Relaxed structures from a DFT study of an O vacancy near the interface of HfO2 on Ga-terminated GaAs(001)

They can include metastable forms and reference structures, such as a clean host or a free molecule. Learned potentials proposed many of the starting structures, and made any amorphous part.

A periodic cell (As80Ga96H4Hf76O173, charge +1, net moment 1 μB), relaxed in HSE06:
429
Lattice="11.3358 11.3358 0 -11.3358 11.3358 0 0.2078 -0.655 27.7449" pbc="T T T"
Ga -5.811 8.317 0.235
Ga 5.517 8.312 0.234
Ga -7.957 10.865 0.205
Ga 3.367 10.864 0.2
Ga -3.043 11.683 0.237
Ga 8.305 11.709 0.234
Ga -0.265 3.061 0.372
Ga -5.415 13.999 0.412
Ga 5.92 14.031 0.437
Ga -0.258 14.397 0.387
Ga 2.518 16.875 0.442
Ga 2.538 5.54 0.464
Ga 0.429 8.15 0.587
Ga 0.413 19.494 0.568
Ga -2.643 5.589 0.784
Ga -2.637 16.918 0.776
As -4.137 9.768 1.537
As 7.194 9.781 1.528
As -1.395 1.381 1.745
As -6.978 12.616 1.656
As 4.353 12.623 1.65
As -1.403 12.71 1.739
As 4.217 18.218 1.736
As 4.222 6.889 1.754
As -9.649 9.82 1.755
As 1.686 9.827 1.762
As 1.355 4.069 1.899
As -4.174 4.154 1.944
As 1.36 15.411 1.904
As -4.184 15.481 1.917
As -1.195 7.041 2.018
As -1.204 18.385 2.01
Ga -5.528 11.172 3.078
Ga 5.807 11.179 3.07
Ga -11.204 11.252 3.075
Ga 0.128 11.253 3.078
Ga -5.633 5.606 3.226
Ga -2.737 8.524 3.18
Ga 8.59 8.536 3.169
Ga -8.407 13.999 3.156
Ga 2.934 13.999 3.156
Ga -5.629 16.936 3.222
Ga 2.921 19.676 3.243
Ga -2.738 2.722 3.294
Ga 2.924 8.348 3.252
Ga -2.747 14.059 3.282
Ga 0.115 5.551 3.402
Ga 0.107 16.895 3.396
As -4.164 7.039 4.575
As 7.174 7.039 4.568
As -6.965 9.805 4.568
As 4.374 9.813 4.569
As -1.284 9.888 4.584
As -9.831 12.621 4.581
As -4.174 12.596 4.598
As 1.503 12.624 4.58
As 7.161 12.597 4.599
As -7.018 15.464 4.595
As 4.316 15.467 4.598
As -1.286 21.225 4.58
As -1.351 4.134 4.718
As 1.55 6.981 4.728
As -1.357 15.47 4.708
As 1.548 18.316 4.725
Ga 0.113 2.701 6.047
Ga -2.79 5.596 6.046
Ga -5.57 8.419 6.026
Ga 0.083 8.433 6.042
Ga 5.766 8.418 6.021
Ga -8.408 11.201 6.002
Ga 2.927 11.204 6.002
Ga -2.718 11.253 6.037
Ga 8.617 11.253 6.035
Ga 0.108 14.04 6.042
Ga -5.572 14.055 6.004
Ga 5.765 14.056 6.004
Ga -2.791 16.933 6.042
Ga 0.082 19.77 6.039
Ga 2.962 5.543 6.087
Ga 2.958 16.879 6.088
As 1.521 4.121 7.447
As -1.347 7.006 7.431
As -4.152 9.83 7.428
As 7.185 9.828 7.426
As -6.99 12.638 7.403
As 4.345 12.64 7.404
As 1.517 15.456 7.447
As -1.347 18.342 7.429
As -1.312 1.318 7.477
As -4.18 4.15 7.468
As -6.965 6.994 7.47
As 4.373 6.995 7.469
As -9.828 9.823 7.474
As 1.509 9.824 7.475
As -1.312 12.655 7.477
As -4.18 15.487 7.465
Ga 2.972 2.728 8.837
Ga 0.078 5.555 8.809
Ga -2.765 8.411 8.848
Ga 8.57 8.411 8.848
Ga -5.572 11.248 8.84
Ga 5.764 11.247 8.838
Ga 2.97 14.064 8.836
Ga 0.076 16.892 8.809
Ga 0.086 -0.099 8.911
Ga -2.728 2.74 8.892
Ga -5.571 5.585 8.911
Ga 5.766 5.586 8.91
Ga -8.409 8.394 8.893
Ga 2.927 8.393 8.894
Ga 0.087 11.237 8.911
Ga -2.73 14.076 8.892
As 1.496 6.912 10.249
As 1.495 18.248 10.248
As 1.573 1.337 10.258
As 4.337 4.149 10.292
As -1.31 4.189 10.292
As -4.154 7.028 10.311
As 7.181 7.03 10.312
As -6.967 9.841 10.28
As -1.397 9.822 10.281
As 4.37 9.841 10.281
As 9.937 9.823 10.281
As -4.165 12.641 10.287
As 7.17 12.641 10.286
As 1.574 12.672 10.259
As -1.312 15.524 10.292
As 4.335 15.484 10.293
Ga 0.21 2.8 11.64
Ga 0.014 8.32 11.579
Ga 0.209 14.135 11.638
Ga 0.014 19.657 11.577
Ga 2.892 5.518 11.737
Ga -2.725 5.621 11.711
Ga -5.565 8.459 11.744
Ga 5.771 8.46 11.747
Ga -8.365 11.273 11.699
Ga 2.971 11.271 11.701
Ga -5.561 14.08 11.693
Ga 5.775 14.08 11.693
Ga 2.889 16.855 11.736
Ga -2.728 16.957 11.711
Ga -2.852 11.173 11.772
Ga 8.482 11.175 11.772
As -1.245 1.348 12.896
As -9.829 9.706 12.866
As 1.508 9.703 12.867
As -1.242 12.681 12.896
As -7.001 6.998 13.046
As 4.334 6.997 13.049
As -4.155 4.223 13.119
As -4.159 15.562 13.121
As -1.371 7.02 13.179
As -6.958 12.717 13.169
As 4.38 12.715 13.17
As -1.373 18.36 13.174
As 1.52 4.12 13.265
As -4.272 9.802 13.34
As 7.06 9.809 13.342
As 1.517 15.456 13.263
Ga -0.178 10.876 14.071
Ga 11.158 10.882 14.071
Ga -2.729 13.974 14.25
Ga -2.726 2.64 14.259
Ga 2.788 8.296 14.395
Ga 2.786 19.631 14.39
Ga 5.575 5.493 14.489
Ga 0.279 5.848 14.516
Ga 5.581 16.829 14.482
Ga 0.274 17.186 14.509
Ga 3.268 14.331 14.646
Ga 3.269 2.995 14.653
Ga -2.644 8.499 14.712
Ga 8.69 8.506 14.704
Ga -5.327 11.665 14.667
Ga 6.012 11.675 14.679
O -3.744 12.607 14.906
O 7.594 12.614 14.921
O -1.528 9.953 14.964
O 9.807 9.959 14.962
O 1.645 6.989 15.097
O 1.647 18.318 15.09
O 4.29 4.4 15.321
O 4.295 15.734 15.31
H -7.98 9.271 15.456
H 3.361 9.275 15.454
O -10.791 11.226 15.74
O 0.544 11.219 15.741
O -2.291 2.979 16.059
O -2.296 14.307 16.055
O -5.393 6.091 16.194
O 5.939 6.094 16.199
O -8.218 13.369 16.179
O 3.113 13.374 16.174
O -0.239 5.444 16.274
O -0.252 16.784 16.268
O -3.113 7.806 16.398
O 8.222 7.806 16.386
O -0.43 8.128 16.523
O -5.518 12.168 16.468
O 5.819 12.183 16.479
O -0.424 19.466 16.51
O -5.832 9.106 16.828
O 5.499 9.113 16.843
Hf -0.866 10.193 16.958
Hf 10.467 10.199 16.957
Hf -9.691 12.265 17.028
Hf 1.649 12.265 17.02
Hf -3.523 12.788 17
Hf 7.818 12.801 17.021
O 0.764 14.116 17.133
Hf 1.421 18.362 17.149
O 0.773 2.782 17.15
Hf 1.418 7.028 17.157
O 3.481 7.271 17.191
O -8.03 11.122 17.172
O 3.31 11.125 17.168
O -2.583 11.15 17.218
O 8.752 11.158 17.219
O 3.487 18.601 17.182
Hf -0.93 3.84 17.288
Hf 4.226 5.26 17.27
Hf -0.935 15.175 17.276
Hf 4.229 16.589 17.256
Hf -4.935 7.568 17.51
Hf 6.402 7.572 17.509
O 2.2 16.483 17.628
O 2.2 5.154 17.653
O 1.699 8.992 17.815
O 1.704 20.323 17.802
Hf -1.611 7.345 17.918
Hf -7.532 9.324 17.856
Hf 3.8 9.335 17.878
Hf -6.798 12.717 17.94
Hf -1.606 18.673 17.895
Hf 4.539 12.716 17.952
O 0.028 0.298 18.196
O 0.034 11.631 18.2
O -2.07 5.321 18.316
O -7.274 14.811 18.272
O 4.065 14.811 18.267
O -2.071 16.651 18.311
O -2.19 2.35 18.591
O -4.809 13.32 18.607
O 6.533 13.296 18.643
O -2.201 13.659 18.588
O -5.99 6.048 18.72
O 5.345 6.06 18.727
O -1.037 20.502 18.747
O -1.043 9.174 18.758
Hf 1.982 14.887 18.84
Hf 1.986 3.553 18.861
O 0.205 6.957 18.886
O -3.434 7.809 18.936
O 7.916 7.8 18.919
O 0.205 18.281 18.875
O -8.855 12.865 18.966
O 2.471 12.869 18.955
O -0.082 3.849 19.203
O -6.425 11.156 19.17
O 4.887 11.151 19.177
O -0.091 15.166 19.194
O -6.313 8.439 19.355
O 5.01 8.448 19.373
Hf 0.865 8.969 19.681
Hf 0.873 20.307 19.667
Hf -0.748 12.493 19.845
Hf -0.751 1.157 19.855
O 2.529 7.328 20.089
O -8.629 10.071 20.066
O 2.685 10.076 20.082
O 2.533 18.653 20.059
Hf -1.714 4.702 20.198
Hf -1.711 16.047 20.196
Hf -3.696 13.497 20.255
Hf 7.645 13.459 20.299
O 8.827 11.804 20.449
Hf -6.833 6.733 20.526
Hf 4.512 6.75 20.542
O -2.525 11.801 20.469
O 2.275 4.585 20.6
O 2.265 15.921 20.576
O 0.167 10.754 20.699
O 0.218 22.094 20.678
O -3.626 4.114 20.838
Hf -6.5 9.97 20.784
Hf 4.859 9.979 20.807
O -3.63 15.465 20.82
Hf -3.444 8.028 20.879
Hf 7.92 8.052 20.86
O 0.8 1.89 21.057
O -1.605 2.758 21.11
O -2.072 6.547 21.1
O 0.78 13.212 21.056
O -1.618 14.09 21.099
O -2.077 17.872 21.116
Hf -9.054 11.764 21.154
Hf 2.277 11.76 21.172
O 5.031 4.752 21.317
O 6.766 9.697 21.293
O 5.022 16.067 21.31
O -4.917 6.783 21.359
O 6.444 6.797 21.36
O -4.606 9.678 21.366
Hf 1.446 6.395 21.509
O 0.429 8.188 21.545
O -0.189 16.423 21.547
Hf 1.438 17.732 21.487
O 0.456 19.526 21.524
O -0.191 5.094 21.554
O -2.14 9.42 21.639
O 9.241 9.398 21.64
O -4.64 12.511 21.735
O -7.821 13.502 21.747
O 3.485 13.501 21.714
O 6.715 12.495 21.811
O -6.985 8.327 21.947
O 4.387 8.333 21.969
O -7.202 11.239 22.146
Hf 3.399 4.065 22.249
Hf -3.307 11 22.195
O 4.122 11.247 22.158
Hf 3.375 15.386 22.221
Hf 8.064 10.96 22.275
Hf -4.67 4.935 22.428
O 3.224 6.21 22.448
Hf -4.652 16.308 22.426
O 3.216 17.535 22.43
Hf -0.067 3.132 22.466
Hf -0.082 14.47 22.461
Hf -0.309 9.851 22.636
Hf -0.273 21.198 22.633
O -9.728 10.763 22.773
O 1.571 10.753 22.779
Hf -1.299 6.313 23.087
Hf -1.304 17.651 23.102
O 1.641 3.893 23.245
O 9.886 11.519 23.183
O 1.632 15.197 23.239
O -3.354 6.236 23.314
O -1.629 11.418 23.318
O -3.358 17.599 23.35
Hf -6.6 12.774 23.361
Hf 4.727 12.797 23.381
O 0.675 6.446 23.547
O 0.683 17.762 23.526
O -1.403 4.26 23.573
O -4.965 14.356 23.569
O 6.371 14.398 23.576
O -1.428 15.581 23.558
O -1.271 8.326 23.724
O -1.225 19.659 23.741
Hf -7.184 7.624 23.832
Hf 4.159 7.634 23.862
O 0.373 1.951 24.02
O 0.313 13.264 24.008
O 5.585 5.618 24.057
O -5.761 5.66 24.055
O 7.636 10.26 24.079
O 3.916 3.4 24.197
O 3.918 14.747 24.187
O -5.259 8.035 24.442
O 4.359 9.771 24.429
O -6.978 9.757 24.461
O -8.267 12.42 24.53
O 2.99 12.443 24.497
O 2.306 19.631 24.528
O 6.028 7.984 24.6
O 2.316 8.29 24.555
O -5.186 11.891 24.643
Hf -8.923 10.378 24.706
Hf 2.428 10.376 24.695
O 0.149 10.199 24.791
O 5.905 12.065 24.843
O 0.166 21.566 24.787
Hf -0.778 0.718 25.148
Hf 1.93 2.915 25.093
Hf 1.925 14.232 25.081
O 3.366 6.113 25.229
Hf -3.949 6.557 25.244
Hf -0.766 12.036 25.203
O 3.349 17.465 25.223
O -2.183 2.186 25.311
O -1.74 6.33 25.3
Hf -5.181 9.82 25.297
Hf 6.166 9.852 25.298
O -2.159 13.503 25.349
Hf -4.162 13.682 25.307
Hf 7.136 13.7 25.338
O -1.709 17.619 25.291
Hf -3.937 17.86 25.302
Hf 1.425 6.549 25.43
Hf 1.402 17.901 25.412
O -3.578 4.418 25.511
O -3.572 15.709 25.518
Hf -1.496 4.278 25.591
O 0.617 4.568 25.592
Hf -1.399 8.771 25.633
Hf -1.467 15.595 25.588
O 0.616 15.898 25.576
Hf -1.434 20.132 25.638
Hf 4.766 4.676 25.686
Hf 4.751 16.035 25.678
O -3.392 8.467 25.994
O 7.994 8.346 26.124
O 0.528 1.799 26.457
O -1.774 10.651 26.472
O 9.569 10.68 26.465
O 0.538 13.131 26.469
O 0.093 19.247 26.55
O 0.109 7.889 26.564
O -8.855 10.611 26.621
O 2.477 10.626 26.608
O -5.615 14.322 26.586
O 5.742 14.422 26.647
O 3.098 15.208 26.64
O 3.11 3.872 26.662
O 5.865 6.211 26.709
O -5.472 6.283 26.66
O -6.212 9.278 27.133
O 5.081 9.26 27.177
O -4.041 12.228 27.183
O 7.318 12.284 27.21
H -3.09 5.927 27.494
O 1.795 6.296 27.526
H -3.076 17.24 27.47
O 1.772 17.632 27.509
O -1.298 3.743 27.583
O -1.28 15.077 27.589

A periodic cell (As80Ga96H4Hf76O173), relaxed in HSE06:
429
Lattice="11.3358 11.3358 0 -11.3358 11.3358 0 0.2078 -0.655 27.7449" pbc="T T T"
Ga -5.949 8.272 0.24
Ga 5.522 8.32 0.236
Ga -8.081 10.802 0.207
Ga 3.371 10.864 0.2
Ga -3.066 11.689 0.224
Ga 8.318 11.706 0.237
Ga -0.259 3.068 0.374
Ga -5.445 14.008 0.418
Ga 5.927 14.023 0.433
Ga -0.278 14.388 0.385
Ga 2.541 5.535 0.458
Ga 2.505 16.858 0.454
Ga 0.433 8.145 0.587
Ga 0.396 19.477 0.579
Ga -2.646 5.599 0.772
Ga -2.66 16.908 0.781
As -4.188 9.759 1.487
As 7.199 9.782 1.535
As -7.029 12.601 1.62
As 4.354 12.623 1.653
As -1.417 12.698 1.737
As -1.396 1.39 1.752
As 4.224 6.89 1.753
As -9.724 9.816 1.795
As 1.685 9.828 1.763
As 4.195 18.16 1.783
As 1.357 4.076 1.904
As -4.175 4.158 1.939
As 1.339 15.395 1.909
As -4.204 15.479 1.931
As -1.204 7.051 2.016
As -1.219 18.366 2.018
Ga -5.558 11.175 3.034
Ga -2.768 8.549 3.141
Ga 5.808 11.179 3.073
Ga -11.239 11.253 3.105
Ga 0.118 11.252 3.075
Ga -8.399 13.99 3.144
Ga 5.7 5.603 3.232
Ga 2.922 8.346 3.249
Ga 8.587 8.529 3.175
Ga 2.927 13.994 3.156
Ga 5.699 16.916 3.248
Ga 2.9 19.669 3.24
Ga -2.742 2.729 3.292
Ga -2.759 14.05 3.279
Ga 0.107 5.558 3.397
Ga 0.097 16.884 3.403
As -4.167 7.044 4.565
As 7.167 7.039 4.578
As -6.977 9.804 4.552
As 4.372 9.812 4.57
As -1.302 9.885 4.572
As 10.029 9.884 4.602
As -9.837 12.626 4.582
As -4.196 12.585 4.582
As 1.496 12.618 4.581
As 7.159 12.6 4.602
As 4.308 15.449 4.614
As -7.03 15.464 4.598
As -1.354 4.139 4.719
As 1.545 6.984 4.728
As -1.369 15.46 4.712
As 1.535 18.31 4.733
Ga 0.109 2.703 6.046
Ga -2.797 5.603 6.04
Ga -5.581 8.42 6.011
Ga 0.071 8.435 6.033
Ga 5.76 8.419 6.026
Ga -8.415 11.198 5.993
Ga 2.921 11.201 6.001
Ga -2.733 11.252 6.024
Ga 8.603 11.253 6.047
Ga 0.101 14.034 6.042
Ga 5.759 14.047 6.014
Ga -5.579 14.05 5.995
Ga -2.798 16.928 6.044
Ga 0.073 19.765 6.046
Ga 2.954 5.543 6.087
Ga 2.95 16.875 6.091
As -1.352 7.008 7.43
As -4.161 9.828 7.421
As 7.174 9.828 7.437
As -6.996 12.635 7.4
As 4.339 12.633 7.41
As 1.51 15.451 7.449
As -1.355 18.336 7.435
As -1.316 1.319 7.479
As 1.515 4.122 7.45
As -4.183 4.152 7.466
As -6.969 6.994 7.467
As 4.366 6.994 7.471
As -9.833 9.822 7.475
As 1.499 9.822 7.472
As -1.323 12.649 7.472
As -4.189 15.481 7.465
Ga 2.969 2.725 8.834
Ga 0.073 5.557 8.809
Ga -2.772 8.413 8.844
Ga -5.576 11.247 8.836
Ga 5.755 11.244 8.847
Ga 2.965 14.061 8.837
Ga 0.072 16.888 8.812
Ga 0.083 -0.099 8.911
Ga -2.732 2.742 8.892
Ga -5.575 5.586 8.908
Ga 5.76 5.584 8.909
Ga -8.413 8.393 8.892
Ga 2.92 8.393 8.892
Ga 8.566 8.408 8.85
Ga 0.079 11.236 8.907
Ga -2.735 14.074 8.889
As 1.491 6.912 10.249
As 1.493 18.246 10.247
As 1.572 1.336 10.259
As 4.332 4.147 10.292
As -1.312 4.189 10.293
As -4.157 7.029 10.31
As 7.178 7.026 10.313
As -6.969 9.84 10.279
As -1.403 9.822 10.279
As 4.362 9.838 10.284
As 9.935 9.821 10.281
As -4.169 12.64 10.286
As 7.167 12.641 10.286
As 1.568 12.669 10.258
As -1.316 15.52 10.293
As 4.332 15.483 10.291
Ga 0.21 2.802 11.64
Ga 0.009 8.321 11.578
Ga 0.206 14.134 11.64
Ga 0.013 19.656 11.577
Ga 2.887 5.518 11.736
Ga -2.728 5.622 11.71
Ga -5.566 8.46 11.744
Ga 5.768 8.46 11.746
Ga -8.364 11.273 11.701
Ga 2.964 11.27 11.703
Ga -5.562 14.081 11.693
Ga 5.771 14.078 11.692
Ga 2.888 16.853 11.736
Ga -2.729 16.955 11.712
Ga -2.854 11.174 11.772
Ga 8.48 11.174 11.771
As -1.244 1.345 12.891
As -9.826 9.702 12.865
As 1.502 9.703 12.868
As -1.244 12.682 12.898
As -6.999 6.994 13.046
As 4.333 6.997 13.045
As -4.157 4.221 13.115
As -4.158 15.559 13.123
As -1.373 7.022 13.177
As -6.956 12.719 13.171
As 4.376 12.714 13.169
As -1.373 18.358 13.175
As 1.516 4.123 13.268
As -4.274 9.804 13.339
As 7.059 9.807 13.341
As 1.514 15.457 13.263
Ga -0.18 10.879 14.078
Ga 11.159 10.879 14.066
Ga -2.727 2.637 14.251
Ga -2.726 13.975 14.259
Ga 2.789 8.297 14.392
Ga 2.789 19.625 14.39
Ga 5.583 5.503 14.488
Ga 0.274 5.854 14.522
Ga 5.581 16.824 14.483
Ga 0.273 17.186 14.517
Ga 3.263 14.329 14.647
Ga 3.275 3.007 14.651
Ga -2.645 8.503 14.709
Ga 8.693 8.506 14.704
Ga -5.318 11.673 14.67
Ga 6.01 11.674 14.679
O -3.728 12.599 14.913
O 7.595 12.609 14.912
O -1.531 9.956 14.966
O 9.81 9.957 14.957
O 1.653 6.984 15.094
O 1.65 18.315 15.089
O 4.298 4.41 15.316
O 4.294 15.73 15.308
H -7.974 9.272 15.447
H 3.371 9.277 15.443
O -10.79 11.228 15.732
O 0.545 11.22 15.745
O -2.29 2.977 16.048
O -2.297 14.315 16.058
O -5.383 6.078 16.193
O 5.948 6.106 16.196
O -8.208 13.387 16.178
O 3.108 13.369 16.171
O -0.251 5.455 16.277
O -0.25 16.783 16.272
O -3.107 7.797 16.387
O 8.23 7.811 16.386
O -0.417 8.131 16.513
O -5.512 12.188 16.465
O 5.822 12.186 16.475
O -0.412 19.471 16.508
O -5.817 9.103 16.807
O 5.502 9.121 16.851
Hf -0.865 10.189 16.965
Hf 10.475 10.199 16.956
Hf -9.686 12.274 17.014
Hf 1.65 12.261 17.031
Hf -3.514 12.792 17.018
Hf 7.825 12.799 17.015
O 0.778 2.789 17.126
O -8.027 11.13 17.129
O 0.765 14.111 17.147
Hf 1.43 7.032 17.156
O 3.492 7.278 17.192
O 3.316 11.126 17.175
O -2.58 11.152 17.224
O 8.757 11.155 17.211
Hf 1.437 18.363 17.153
O 3.502 18.594 17.168
Hf -0.928 3.83 17.286
Hf 4.239 5.267 17.269
Hf -0.932 15.173 17.29
Hf 4.234 16.585 17.259
Hf -4.935 7.559 17.508
Hf 6.41 7.581 17.514
O 2.212 5.154 17.638
O 2.207 16.482 17.638
O 1.706 8.996 17.81
Hf -7.511 9.346 17.838
O 1.727 20.321 17.805
Hf -1.599 7.324 17.897
Hf 3.804 9.338 17.894
Hf -6.796 12.719 17.933
Hf -1.593 18.676 17.897
Hf 4.545 12.717 17.954
O 0.041 0.299 18.19
O 0.035 11.62 18.205
O -2.058 5.308 18.317
O -7.254 14.819 18.268
O 4.068 14.804 18.267
O -2.066 16.657 18.316
O -2.175 2.345 18.576
O -4.801 13.288 18.637
O 6.545 13.296 18.633
O -2.189 13.676 18.585
O -5.982 6.035 18.719
O 5.358 6.068 18.725
O -1.022 20.507 18.747
O -1.043 9.156 18.754
Hf 1.999 3.556 18.851
O 0.218 6.95 18.876
O -3.419 7.771 18.914
O 7.929 7.81 18.918
O -8.844 12.87 18.942
Hf 1.986 14.888 18.855
O 0.217 18.287 18.869
O 2.477 12.868 18.962
O -6.448 11.113 19.112
O -0.067 3.837 19.194
O 4.899 11.16 19.184
O -0.08 15.185 19.201
O -6.32 8.422 19.332
O 5.029 8.456 19.377
Hf 0.873 8.968 19.678
Hf 0.891 20.305 19.672
Hf -0.729 1.151 19.856
Hf -0.757 12.485 19.854
O 2.545 7.331 20.077
O -8.628 10.071 20.074
O 2.698 10.077 20.074
O 2.542 18.648 20.068
Hf -1.697 4.693 20.2
Hf -1.71 16.047 20.201
Hf -3.689 13.469 20.293
Hf 7.662 13.453 20.289
O 8.845 11.797 20.433
Hf -6.819 6.732 20.529
Hf 4.527 6.754 20.548
O -2.517 11.807 20.469
O 2.293 4.588 20.585
O 2.278 15.918 20.59
O 0.176 10.744 20.694
O 0.236 22.095 20.686
O -3.609 4.104 20.834
Hf -6.487 9.961 20.765
Hf 4.877 9.987 20.814
O -3.62 15.457 20.832
Hf -3.425 8.022 20.857
Hf 7.933 8.057 20.861
O 0.823 1.888 21.054
O -1.586 2.747 21.102
O -2.051 6.533 21.099
O 0.785 13.208 21.06
O -1.605 14.095 21.104
O -2.067 17.875 21.114
O -4.557 9.71 21.17
Hf -9.04 11.755 21.175
Hf 2.286 11.763 21.169
O 5.048 4.76 21.315
O 6.782 9.701 21.299
O 5.035 16.066 21.308
O -4.894 6.78 21.357
O 6.456 6.808 21.359
O -0.169 5.078 21.549
Hf 1.46 6.392 21.499
O 0.446 8.183 21.532
Hf 1.456 17.731 21.503
O 0.468 19.524 21.528
O 9.258 9.4 21.64
O -0.179 16.434 21.551
O -2.139 9.391 21.677
O -7.795 13.509 21.726
O 3.486 13.505 21.725
O -4.648 12.497 21.78
O 6.737 12.49 21.792
O -6.948 8.33 21.94
O 4.394 8.342 21.97
O -7.177 11.247 22.119
Hf 3.414 4.063 22.238
O 4.132 11.252 22.16
Hf 3.396 15.392 22.238
Hf -3.342 10.932 22.264
Hf 8.089 10.967 22.271
Hf -4.653 4.927 22.426
O 3.238 6.214 22.437
Hf -4.639 16.308 22.434
O 3.238 17.543 22.436
Hf -0.05 3.118 22.468
Hf -0.067 14.48 22.458
Hf -0.298 9.855 22.63
Hf -0.255 21.198 22.646
O -9.703 10.756 22.792
O 1.583 10.754 22.777
Hf -1.28 6.301 23.085
Hf -1.29 17.661 23.101
O 1.662 3.877 23.238
O 9.91 11.531 23.169
O 1.644 15.214 23.244
O -3.332 6.211 23.318
O -1.608 11.417 23.302
Hf -6.536 12.787 23.331
O -3.343 17.605 23.348
Hf 4.724 12.796 23.398
O 0.702 6.421 23.533
O 0.699 17.778 23.54
O -1.387 4.243 23.566
O -4.932 14.402 23.562
O 6.385 14.37 23.569
O -1.406 15.595 23.565
O -1.187 8.305 23.725
O -1.227 19.661 23.737
Hf -7.164 7.647 23.845
Hf 4.17 7.64 23.862
O 0.4 1.94 24.022
O 0.327 13.275 24.004
O -5.733 5.601 24.063
O 5.591 5.65 24.057
O 7.651 10.292 24.081
O 3.947 3.417 24.187
O 3.924 14.735 24.196
O -5.244 7.966 24.424
O -6.897 9.771 24.429
O 4.364 9.773 24.439
O 2.316 8.293 24.546
O -8.23 12.44 24.503
O 2.99 12.442 24.508
O 2.336 19.648 24.547
O 6.047 8.007 24.58
Hf -8.826 10.394 24.706
Hf 2.434 10.377 24.698
O -5.183 11.98 24.691
O 0.159 10.215 24.797
O 0.156 21.553 24.777
O 5.9 12.059 24.856
Hf -4.934 9.848 25.002
Hf 1.961 2.904 25.083
Hf 1.929 14.241 25.086
Hf -0.748 0.707 25.154
O 3.37 6.126 25.232
Hf -3.937 6.542 25.245
Hf -0.772 12.055 25.186
O 3.369 17.466 25.223
O -2.167 2.168 25.307
O -1.721 6.311 25.297
Hf 6.184 9.865 25.3
O -2.148 13.532 25.335
Hf -4.151 13.718 25.331
Hf 7.154 13.693 25.333
O -1.701 17.642 25.299
Hf -3.927 17.885 25.297
Hf 1.427 6.546 25.422
Hf 1.43 17.916 25.421
O -3.554 4.397 25.516
O -3.559 15.745 25.527
Hf -1.472 4.26 25.585
O 0.634 4.566 25.584
Hf -1.354 8.801 25.613
Hf -1.454 15.619 25.593
O 0.628 15.912 25.586
Hf -1.411 20.136 25.637
Hf 4.774 4.694 25.68
Hf 4.763 16.032 25.694
O -3.362 8.522 25.875
O 8.001 8.373 26.12
O 0.532 1.815 26.46
O -1.776 10.676 26.461
O 9.592 10.68 26.48
O 0.533 13.14 26.468
O 0.119 7.891 26.567
O 2.475 10.619 26.614
O -8.929 10.67 26.607
O -5.606 14.372 26.606
O 5.752 14.407 26.644
O 0.106 19.246 26.558
O 3.12 3.876 26.654
O -5.46 6.244 26.667
O 5.872 6.239 26.703
O 3.1 15.203 26.651
O 5.089 9.268 27.182
O -3.989 12.322 27.212
O 7.324 12.271 27.213
O -6.537 9.081 27.267
H -3.089 5.946 27.488
O 1.798 6.294 27.525
H -3.086 17.254 27.492
O 1.78 17.632 27.525
O -1.295 3.748 27.587
O -1.289 15.082 27.593
